Computed values

compound & method & valence band offset of TiO₂ with respect to HfO₂ [eV] & conduction band offset of TiO₂ with respect to HfO₂ [eV] \\
\hline
I4₁/amd titanium dioxide (112) on P4₂/nmc hafnium oxide (100) & r2SCAN+rVV10 with HSE06 band edges & -0.60 & -3.31 \\